Calculated properties

| Compound | Symmetry | Case | Method | Remark | Result |
|---|---|---|---|---|---|
| alpha-quartz SiO2 | - | boron in an interstitial position, spin state with total moment 1 μB for defect charge 0 and 0 μB for defect charge -1, metastable form of the defect at charge 0 | r2SCAN meta-GGA | one charge is never the lowest (negative U); such energies were too low in their lab check | vertical transition energy for radiative electron capture, initial charge state 0 1.13 eV; vertical photoionization energy for electron emission from charge state -1 4.42 eV; vertical emission energy for recombination of a valence band hole with the defect in charge state -1 2.19 eV; Franck-Condon photoionization energy for hole release from charge 0 5.47 eV |
| monoclinic HfO2 | P21/c | C on O's site next to Nb on Hf's site, in its lowest form at each charge | HSE06 hybrid DFT | its two charges lie on unlike sites or axes; not checked against measurements | E(+2/-1) - E_VBM 2.66 eV; pressure derivative of the (+2/-1) level position above the valence-band maximum 2 meV/GPa; pressure derivative of the (+2/-1) level depth below the conduction-band minimum -2 meV/GPa |